DFT results

Calculations on GaB$_4$As$_5$ (Cm) with AM05 yield a reciprocal of the direction-averaged inverse hole effective mass of 0.237 mₑ. With PBEsol, we obtain for Li6OTe2 (P-3m1) a reciprocal of the direction-averaged inverse hole effective mass of 0.433 mₑ, a modulus of rigidity (Hill average) of 22.36 GPa, a Hill-averaged Young's modulus of 55.61 GPa, an elastic modulus C$_{11}$ of 74.15 GPa and an elastic modulus C$_{12}$ of 23.43 GPa.